First-principles data

Q: What does MACE-MPA-0 (machine-learned potential) give for Ge1 O8 Si1 Sn2 (Cmmm, No. 65)?
A: The polycrystalline shear modulus in the Voigt-Reuss-Hill approximation is 116.3 GPa and the modulus of elasticity (Hill average) is 293.7 GPa.

Q: What does PET-OMat-S (machine-learned potential) give for Ag8 Al1 Cu7 (P3m1, No. 156)?
A: The polycrystalline shear modulus in the Voigt-Reuss-Hill approximation is 31.50 GPa, the modulus of elasticity (Hill average) is 85.86 GPa, the C11 is 146.3 GPa, the C12 is 93.62 GPa, the C13 is 71.94 GPa and the C33 is 172.2 GPa.

Q: What does PET-OMat-S (machine-learned potential) give for Mg5 S2 Se3 (I4̄m2, No. 119)?
A: The polycrystalline shear modulus in the Voigt-Reuss-Hill approximation is 16.60 GPa, the modulus of elasticity (Hill average) is 44.73 GPa, the C11 is 76.39 GPa, the C12 is 28.74 GPa, the C13 is 42.44 GPa and the C33 is 60.96 GPa.

Q: What does PBE give for K4 S4 Sn1 (P4̄3m, No. 215)?
A: The polycrystalline shear modulus in the Voigt-Reuss-Hill approximation is 7.80 GPa, the modulus of elasticity (Hill average) is 20.18 GPa, the C11 is 29.16 GPa, the C12 is 9.80 GPa and the C44 is 6.75 GPa.

Task: estimate the PET-OMat-S (machine-learned potential) result for Al1 In2 P2 Sb1 (I4mm, No. 107).
Answer: polycrystalline shear modulus in the Voigt-Reuss-Hill approximation 27.65 GPa, modulus of elasticity (Hill average) 71.26 GPa, C11 112.5 GPa, C12 40.82 GPa, C13 31.00 GPa and C33 82.58 GPa

When CaTiO3 (perovskite, Pnma) is measured, the shear modulus is 104 GPa (isotropic aggregate value).
Task: estimate the MACE-MPA-0 (machine-learned potential) result for cubic CaTiO₃.
Answer: polycrystalline shear modulus in the Voigt-Reuss-Hill approximation 101.2 GPa, modulus of elasticity (Hill average) 255.6 GPa, C11 332.5 GPa, C12 104.1 GPa and C44 93.29 GPa

Task: estimate the PET-OMat-S (machine-learned potential) result for As2 Ga2 In1 P1 (Imm2, No. 44).
Answer: polycrystalline shear modulus in the Voigt-Reuss-Hill approximation 34.30 GPa, modulus of elasticity (Hill average) 86.53 GPa, Voigt-Reuss-Hill Poisson ratio ν_VRH 0.261, Vickers hardness (empirical model) 5.180 GPa, v_L (polycrystal) 4.657 km s⁻¹ and S-wave velocity of the polycrystalline material 2.647 km s⁻¹

Task: estimate the PBE+D3(BJ) result for 1T-ZrSe₂ (P3̄m1, No. 164) (using the SnSe₂ cell parameters).
Answer: polycrystalline shear modulus in the Voigt-Reuss-Hill approximation 23.64 GPa, modulus of elasticity (Hill average) 55.92 GPa, C11 96.03 GPa, C12 15.23 GPa and C13 6.98 GPa